Computed values

Crystal & Symmetry & Method & Resistivity times mean free path along worst axis [×10⁻¹⁶ Ω m²] \\
\hline
Bi$_{6}$PtRh & C2/m, monoclinic & r2SCAN+rVV10 & 30.5 \\